We ran MACE-MPA-0 (machine-learned potential) on SiNb2N3 (space group P-3m1) and found that its volume is 10.1 Å³/atom.

When Y2GaSc2N5 (space group I4/mmm) (+1% [100] uniaxial strain) is calculated with GGA-PBEsol, the lattice constant c is 22.45 Å, the density is 5.458 g/cm³, the mean distance to the nearest neighbour is 2.154 Å, the shortest distance from Ga to its first shell of neighbours is 2.026 Å, the longest distance from Ga to its first shell of neighbours is 2.026 Å and the mean transverse strain is -0.189 %.

We ran PET-OMAD-S (machine-learned potential) on Ge11Si (space group Cm) and found that its energy of formation is 0.00 eV/atom.

When NbHfBa2O6 (space group P4/mmm) is calculated with GGA-PBE, the density of states within about 0.2 eV of the Fermi level is 0.249 states/eV per atom.